Calculations on Nd3O3(PO4) (C2/m) with DFT (r2SCAN) yield an electrons per atom (filled shells, Nd 5d) of 1.2, a band centre from the valence band top (filled shells, Nd 5d) of -1.94 eV, an electrons per atom (filled shells, P 3p) of 1.0, a band centre from the valence band top (filled shells, P 3p) of -5.17 eV, an electrons per atom (filled shells, O 2p) of 4.9 and a band centre from the valence band top (filled shells, O 2p) of -1.96 eV.
With DFT (r2SCAN), we obtain for EuMgF4 (No. 63) a formation energy of -3.91 eV per atom.
With DFT (r2SCAN), we obtain for SrRhP (No. 198) a bulk modulus of 95 GPa.
With r²SCAN + SOC, we obtain for Na2ZrSb2Se6 (No. 12) a r2SCAN gap with the coupling of 1.21 eV.
With DFT (r2SCAN), we obtain for AuSc6Se5 (C2/m) an elastic constant (C46) of 17.8 GPa.
With DFT (r2SCAN), we obtain for YIr3B (No. 221) a theoretical band gap with spin-orbit coupling of 0.00 eV.
With DFT (r2SCAN), we obtain for SrZnSbH (No. 129) an absorption of a small sphere in water (400 to 700 nm) of 2.8 μm²/μm³ and an absorption of a small sphere in water (700 to 1350 nm) of 0.03 μm²/μm³.
With DFT (r2SCAN), we obtain for BaMg3Rh2 (No. 63) a width of hyperbolic range of 0.00 eV and a mean interband ε2 from 800 to 2500 nm of 34.
With DFT (r2SCAN), we obtain for Co4Ni2Rh3 (C2/m) an electrons per atom (filled shells, Co 3d) of 7.7, a band centre from the Fermi level (filled shells, Co 3d) of -2.94 eV, an electrons per atom (filled shells, Ni 3d) of 8.8, a band centre from the Fermi level (filled shells, Ni 3d) of -2.27 eV, an electrons per atom (filled shells, Rh 4d) of 8.3 and a band centre from the Fermi level (filled shells, Rh 4d) of -3.10 eV.
With r²SCAN+U, we obtain for Cr7TiO12 (No. 1) an electron density of states mass of 3.3 m_e, an effective density of conduction states at 300 K of 1.5e+20 per cm³, a distance to the next conduction band of its spin of 0.10 eV, a distance to the conduction bottom of the other spin of 0.13 eV, a hole mass of 9.8 m_e and a hole density of states mass of 12 m_e.
With r²SCAN+U, we obtain for Na2CePuBr8 (No. 10) a mean Bader charge (Na) of 0.89 e, a mean Bader charge (Ce) of 2.01 e, a mean Bader charge (Pu) of 1.97 e and a mean Bader charge (Br) of -0.72 e.
Calculations on potassium tetrafluorobromate (No. 140) with r²SCAN shifted to the HSE06 gap yield a refractive index at 589 nm (across c) of 1.57 and a refractive index at 589 nm (along c) of 1.74.
With DFT (r2SCAN), we obtain for In2O(TeO3)2 (No. 15) an electron effective mass of 1.30 electron masses.
Calculations on CeRh2As2 (No. 129) with DFT (r2SCAN) yield a mean Bader charge (Ce) of 1.59 e, a mean Bader charge (Rh) of -0.50 e and a mean Bader charge (As) of -0.30 e.
With r²SCAN+rVV10, we obtain for C12H16Br2MnN8 (No. 15) an electrons per atom (filled shells, H 1s) of 0.6, a band centre from the valence band top (filled shells, H 1s) of -8.08 eV, an electrons per atom (filled shells, Br 4p) of 5.7 and a band centre from the valence band top (filled shells, Br 4p) of -2.31 eV.
With r²SCAN+rVV10, we obtain for Cs5PtAs2 (No. 194) a nearest neighbours (Pt–As) of 2.42 Å, a nearest neighbours (Cs–Pt) of 3.53 Å and a nearest neighbours (Cs–As) of 3.57 Å.